Simulation summary

Q: What does r²SCAN give for intermetallic NbGa2 (Pnma, no. 62)?
A: The E_f is -0.38 eV/atom.